When the breakup of surface-bound CH3OH into adsorbed CH3 and OH fragments on the (0001) face of ruthenium already carrying 2.9 CH2CHCH2 per square nanometer (lateral cell area: 1.02 nm²) is calculated with rev-vdW-DF2 (remark: this method missed its lab check on clean surfaces' barriers; the program warned about an electronic state; a lower path, on which other bonds change too, may exist), the activation barrier relative to the adsorbed reactant is 1.63 eV, the ETS − E(separately adsorbed products) is 2.56 eV and the apparent activation energy relative to the gas-phase reactant is 1.07 eV. When randomly placed Sn atoms on Al sites in RuAl [Pm-3m] (25.0 per 100 lattice sites, or 50% of the Al sites) is calculated with PBEsol, the smallest nearest-neighbour separation between aluminum atoms is 2.94 angstrom, the d_min(Al–Sn) is 2.99 angstrom, the d_min(Al–Ru) is 2.54 angstrom, the smallest nearest-neighbour separation between tin atoms is 3.04 angstrom, the d_min(Sn–Ru) is 2.62 angstrom and the smallest nearest-neighbour separation between ruthenium atoms is 2.93 angstrom. We ran harmonic transition-state theory on optB88-vdW//rev-vdW-DF2 on dissociation of adsorbed PH2 into PH* and H* on Al-terminated Ni2Al3(10-11) (remark: the same calculation in rev-vdW-DF2 missed its lab check on barriers) and found that its lg(k_fwd/s⁻¹) at 200 °C is 5.3, its lg(k_fwd/s⁻¹) at 300 °C is 6.7, its lg(k_fwd/s⁻¹) at 400 °C is 7.7 and its log10 of the backward rate constant in site⁻¹ s⁻¹ at 300 °C and unit coverages is 2.3. When the polar Pca2₁ phase of Hf0.5Zr0.5O2 with 6.25 cat.% Pr and compensating vacancies on 1.56% of O sites (unstressed, one Hf15Zr15Pr2O63 special quasi-random structure, single-domain, long axis labelled 1, positive 3 along the polarization relative to the fluorite parent phase) is calculated with r²SCAN (remark: not checked against measurements), the elastic stiffness constant C11 is 339 GPa, the elastic stiffness constant C22 is 369 GPa, the elastic stiffness constant C33 is 368 GPa, the elastic stiffness constant C23 is 122 GPa, the elastic stiffness constant C13 is 103 GPa and the elastic stiffness constant C12 is 132 GPa. When the band of the antisymmetric deformation of CH3 bonded to Si (6 modes per cell) at the reacting site after the step O-H* + SiMe3(NMe2) → O-SiMe3* + HNMe2 on α-quartz SiO2(10-10) surface with 7.6 vicinal silanols/nm² (A_cell = 1.3 nm²) is calculated with PBEsol (remark: not checked against measurements; the product may have lower forms), the IR intensity per cell with the field normal to the surface is 10 km/mol. When the (C(N) + Va(N)) complex in beta-Si3N4 (at N sites with 3 Si neighbors (average 1.73 Å) and 3 Si neighbors (average 1.74 Å), spin moment 0 μB in the +2 charge state and 1 μB in the +1 charge state, with the +1 charge state in a metastable structure) is calculated with DD-r2SCAN (remark: one charge is never the lowest (negative U); such barriers missed their lab check, and real ones can be far lower), the Marcus barrier height for electron trapping at the defect with charge +2 is 1.22 eV, the classical hole capture barrier at charge +1 from the configuration coordinate diagram is 0.02 eV and the ΔEb for h⁺ capture (Marcus), initial charge state +1 is 0.00 eV. We ran LAK on r2SCAN geometries on an O atom (bonded to 4 In; 3.61 Å from the defect) at interstitial H (charge +1; as a hydroxyl; nearest metals Ga at 2.4 Å, Ga at 2.4 Å, Ga at 2.4 Å, In at 2.8 Å and In at 2.9 Å) in amorphous In-Ga oxide (In:Ga = 2:1) (remark: such values missed their lab check; a learned potential made the glass; the sign means little, as η is near 1) and found that its ¹⁷O quadrupole coupling constant (C_Q) is 1.98 MHz. When an intermediate of the gas-phase ligand exchange TiHF3 + AlH3 → TiH2F2 + AlH2F (singlet, with both the old and the new bonds) is calculated with ωB97M-V//ωB97X-D3(BJ) (remark: not checked against measurements), the H(298 K) − ΣH(free reactants, 298 K) is -108.4 kJ mol⁻¹. We ran r²SCAN on a free-standing 0.96 nm diameter [100] nanowire of AuAl2 [Fm-3m] (24 atoms per repeat, as Al16Au8, 300 K, current along the wire, by projection on atomic spheres) and found that its ballistic conductance fraction at undercoordinated sites is 68.0 %. When C2H4* on Si-terminated HfSi(210) (cell axes b < c < a) is calculated with detailed balance with unit sticking on optB88-vdW//rev-vdW-DF2 (remark: the same calculation in rev-vdW-DF2 missed its lab check on binding energies), the log10 of the thermal desorption rate constant k_des in s⁻¹ at 200 °C is 7.0, the log10 of the thermal desorption rate constant k_des in s⁻¹ at 300 °C is 8.4 and the log10 of the thermal desorption rate constant k_des in s⁻¹ at 400 °C is 9.3. When HNMe2 adsorbed on bare RuO2(110) (coverage 0.85 per nm², intact) is calculated with rev-vdW-DF2, the shortest bond length between an N atom of the adsorbate and an Ru atom of the surface is 2.17 angstrom. When an O atom (bonded to 1 In and 2 Ga; 2.75 Å from the defect) at an O vacancy (charge 0; the missing O was bonded to 1 In and 2 Ga; nearest metals Ga at 1.5 Å, In at 1.5 Å, Ga at 2.5 Å, Ga at 3.3 Å and In at 3.4 Å) in amorphous In-Ga-O with In:Ga = 1:2 is calculated with r²SCAN (remark: not checked against measurements; a learned potential made the glass; with the core hole its sign may differ), the O 1s binding energy shift in the initial-state approximation, relative to the O mean in the pristine film is -0.30 eV and the initial-state ΔBE(O 1s) vs. the same atom without the defect is -0.23 eV. We ran PBEsol ΔSCF on r2SCAN+rVV10 geometries on a Zn atom (bonded to 2 C, and to 2 Ni and Si of the surface) of intact adsorbed ZnEt2 on bare NiSi(010), in the setting Pnma, whose b is the shortest axis (coverage 0.44 per nm²) (remark: its lab check passed, but had no case like this; the thin slab distorts; the surface is metastable, as it has a lower form; its calibration, in a metal, may not carry over; at best metastable, as a reacted form is lower) and found that its Zn 2p3/2 core-level binding energy (CLBE, Fermi-level reference, aligned to one measured peak) is 1021.40 eV. We ran optB88-vdW//rev-vdW-DF2 on CH3I(ads) on Mo5Si3(110) with Si termination (remark: the same calculation in rev-vdW-DF2 missed its lab check on binding energies) and found that its adsorption Gibbs free energy ΔG_ads(T, p) at T = 200 °C and p = 10 Pa, harmonic approximation is 0.26 eV, its adsorption Gibbs free energy ΔG_ads(T, p) at T = 300 °C and p = 10 Pa, harmonic approximation is 0.48 eV and its adsorption Gibbs free energy ΔG_ads(T, p) at T = 400 °C and p = 10 Pa, harmonic approximation is 0.71 eV. We ran ωB97M-V/SMD//B3LYP-D4 on the reaction in which two HF molecules split the Si–C bond of Si(OH)F2–CH3 (a cluster model of a low-dielectric-constant organosilicate) in water (3 extra explicit H2O, [preassociated etchant] = 1 M, associative mechanism) (remark: this method missed its lab check) and found that its Gibbs free energy of association of the separated reactants into the reactant complex at 25 °C is 30.6 kJ mol⁻¹, its free energy of the adduct intermediate relative to the isolated reactants at 25 °C is 43.1 kJ mol⁻¹, its Gibbs free energy change from the separate reactants to transition state 2 (Si–C bond rupture with 3 H transfers) at 25 °C is 136.9 kJ mol⁻¹ and its product-complex free energy at 25 °C, referenced to the free reactants is -90.6 kJ mol⁻¹. When Al(CH3) overlayer on Ir(100) (lateral cell area: 1.19 nm²) is calculated with rev-vdW-DF2 (remark: not checked against measurements), the mean reaction energy per adsorbate for forming the adlayer from Al(s), CH4(g) and H2(g), at 0.8 nm⁻² is -2.23 eV, the mean reaction energy per adsorbate for forming the adlayer from Al(s), CH4(g) and H2(g), at 6.7 nm⁻² is -2.39 eV, the mean reaction energy per adsorbate for forming the adlayer from Al(s), CH4(g) and H2(g), at 8.4 nm⁻² is -2.14 eV, the mean reaction energy per adsorbate for forming the adlayer from Al(s), CH4(g) and H2(g), at 9.2 nm⁻² is -1.97 eV and the mean reaction energy per adsorbate for forming the adlayer from Al(s), CH4(g) and H2(g), at 10.1 nm⁻² is -1.83 eV. We ran HSE06 on Be on C's site next to N on C's site in C [Fd-3m] (charge 0, spin 1/2, about Cs symmetry, nucleus: Be with 1 N at 1.62 Å and 3 C at 1.64 to 1.77 Å, part of the defect, 1.77 Å from the atom with the most spin) and found that its principal ⁹Be hyperfine coupling smallest in magnitude is -4.49 MHz, its principal ⁹Be hyperfine coupling of middle magnitude is 7.20 MHz and its ⁹Be hyperfine tensor principal value of greatest absolute size is 7.51 MHz. When the Σ99 (771)[1-10] symmetric tilt grain boundary in fcc Cu (uniaxial tensile strain along the GB normal, no Poisson contraction, 0 K, 66-site bicrystal, narrowest width 2.5 Å, GB separation 12 Å, cutoff energy 450 eV) is calculated with PBEsol (remark: not checked against measurements; a lower structure of the boundary exists), the last normal stress before it first gives way is 9.9 GPa. When an In atom (bonded to 5 O; 2.67 Å from the defect) at interstitial H (charge +1; as a hydroxyl; nearest metals Zn at 2.4 Å, In at 2.6 Å, In at 2.7 Å, In at 2.7 Å and Zn at 3.0 Å) in amorphous In-Zn-O with In:Zn = 2:1 is calculated with LAK on r2SCAN geometries (remark: such values missed their lab check, which had only other elements; a learned potential made the glass; includes a lasting rearrangement of the glass; the sign means little, as η is near 1), the ¹¹⁵In C_Q is -258 MHz. When P absorbed interstitially just beneath the Ti5Si3(0001) surface with Si/Ti termination (P areal density 2.1 nm⁻², energetically preferred site in the top 2.15 Å of the solid) is calculated with BEEF-vdW on rescaled rev-vdW-DF2 geometries (remark: the same calculation in rev-vdW-DF2 missed its lab check on pure metals), the P absorption energy E_abs referenced to gas-phase PH3 − 3/2 H2 (negative values are exothermic) is -2.32 eV and the relative energy vs. surface P is -0.42 eV. When a Zn atom (bonded to 4 O; 2.40 Å from the defect) at an O vacancy holding two H (charge +2; as one H on metal and a hydroxyl; the missing O was bonded to 2 Ga and 1 Zn; nearest metals Ga at 1.7 Å, Ga at 1.9 Å, Zn at 2.3 Å, Zn at 2.7 Å and Ga at 3.4 Å) in amorphous Ga-Zn-O with Ga:Zn = 1:1 is calculated with LAK on r2SCAN geometries (remark: such values missed their lab check; a learned potential made the glass), the nuclear quadrupole coupling constant C_Q of ⁶⁷Zn is 18.6 MHz. We ran PW6B95-D3(BJ)//ωB97X-D3(BJ) on the gas-phase oxidative addition Pt(CH3)2(CO)2 + CH3CH2I → Pt(C2H5)(CH3)2I(CO)2 (remark: the same calculation in ωB97M-V missed its lab check on activation energies; backside and radical paths weren't searched) and found that its activation enthalpy ΔH‡ at 298 K for the singlet pathway from isolated reactants is 188.6 kJ mol⁻¹. When an intermediate of the gas-phase ligand exchange Sc(Me-amd)Cp2 + AlCl3 → Sc(Me-amd)CpCl + AlCpCl2 (singlet, with both the old and the new bonds; Me-amd: N,N'-dimethylacetamidinate) is calculated with ωB97X-D3(BJ), the Sc–C distance (bond broken in the reaction) is 2.54 angstrom, the Mayer bond order for the scandium–carbon bond that undergoes cleavage in the reaction is 0.49, the Al–Cl distance (bond broken in the reaction) is 2.20 angstrom, the Mayer bond order for the aluminum–chlorine bond that undergoes cleavage in the reaction is 0.77, the Sc–Cl separation for the bond created by the reaction is 2.57 angstrom and the Sc-Cl Mayer bond order (bond formed by the reaction) is 0.53. When a Si atom (in H2ISi; bonded to 2 H and I, and to N of the surface) of reacted SiH2I2 (split into H2ISi (on Ga and N) and I (on Ga)) on bare GaN(10-10) (coverage 1.01 per nm²) is calculated with r2SCAN on r2SCAN+rVV10 geometries (remark: other products may be lower), the ground-state Bader charge of Si is 2.56 e, the net Bader charge of the core-ionized silicon atom, core-hole charge included is 1.72 e and the adsorbate Bader electron gain in the core-hole state (overstates charge transfer) is 0.44. We ran r2SCAN+rVV10//rev-vdW-DF2 on the reaction SiH3N(CH3)2* → SiH2N(CH3)2* + H* on Si-terminated IrSi(011) (axes b < a < c) precovered with 2.5 CH2CHCH2 per nm² (1.57 nm² cell) (remark: the same calculation in rev-vdW-DF2 missed its lab check on clean surfaces' barriers; the layer rearranges into a higher form than its reference, and a lower one may exist; the clean surface's value is doubtful) and found that its change in transition-state energy from the clean surface, with both energies relative to the gas is 1.31 eV. When the gas-phase ion-pair formation e⁻ + SnCl3(OMe) → SnCl3⁻ + OCH3⁺ (rearranged) + e⁻ is calculated with CCSD(T)//ωB97X-D3(BJ) (remark: not checked against measurements), the thermodynamic threshold energy at 0 K is 6.23 eV. We ran rev-vdW-DF2//r2SCAN+rVV10 on the reaction Hf* + 4 F* + Hhfac(g) → Hf vacancy + HfF3(hfac)(g) + HF(g) at a top Hf atom (originally bonded to 6 F; already out on the surface, 6.3 Å from its lattice site) on F-covered monoclinic HfO2(-111), 18.3 F atoms/nm² (rebuilt surface, 1.31 nm² simulation cell) (remark: r2SCAN+rVV10 missed its lab check on which materials etch; the surface has many rebuilt forms, and lower ones may exist; the surface is metastable, as it has a lower form) and found that its overall reaction energy, normalised to the number of atoms removed is 2.00 eV. When a Zn atom (bonded to 4 O; 2.68 Å from the defect) at interstitial H (charge -1; as H on metal; nearest metals In at 1.7 Å, Zn at 2.7 Å, Zn at 2.9 Å, Ga at 3.3 Å and Ga at 3.8 Å) in amorphous In-Ga-Zn oxide (In:Ga:Zn = 2:3:1) is calculated with r²SCAN (remark: such values missed their lab check; a learned potential made the glass; usually not the lowest form at this charge; includes a lasting rearrangement of the glass), the nuclear quadrupole coupling constant C_Q of ⁶⁷Zn is -16.8 MHz and the EFG tensor asymmetry is 0.25. When orthorhombic Mo2C [Pbcn] (ζ-Fe2N type, a < c < b, tensile σ along [100] only, all other stress components zero) is calculated with r²SCAN, the ρv² of the slowest elastic wave at 12.5% elongation is 32.3 GPa. When C on N's site next to Ti on Al's site in wurtzite AlN [P63mc] (charge +1, spin 1/2, about C3v symmetry, nucleus: Ti with 3 N at 1.92 Å and 1 C at 1.97 Å, part of the defect, 1.97 Å from the atom with the most spin) is calculated with HSE06 (remark: not checked against measurements), the CQ(⁴⁷Ti) is 37.2 MHz and the asymmetry parameter of the electric-field-gradient (EFG) tensor is 0.00. When antipolar orthorhombic (Pbca) Hf0.5Zr0.5O2 with Sr on 3.12% of the cation sites and compensating vacancies on 1.56% of the O sites (clamped to the polar phase's (111) plane at -3% biaxial strain, in its own lowest orientation, one quasi-random Zr16Hf15SrO63 cell) is calculated with r2SCAN+rVV10, the effective coordination number around O is 3.4 and the mean bond length of oxygen atoms is 2.118 angstrom. When the gas-phase silylation reaction Sn(CH3)4 + Si2H6 → Sn(SiH3)(CH3)3 + SiH3CH3 is calculated with transition-state theory with Eckart tunneling on PW6B95-D3(BJ)//ωB97X-D3(BJ) (remark: not checked against measurements), the base-10 logarithm of the limiting high-pressure rate constant k∞ in cm³ molecule⁻¹ s⁻¹ at 100 °C is -51.1, the base-10 logarithm of the limiting high-pressure rate constant k∞ in cm³ molecule⁻¹ s⁻¹ at 200 °C is -43.4, the base-10 logarithm of the limiting high-pressure rate constant k∞ in cm³ molecule⁻¹ s⁻¹ at 300 °C is -38.4 and the base-10 logarithm of the limiting high-pressure rate constant k∞ in cm³ molecule⁻¹ s⁻¹ at 400 °C is -34.8.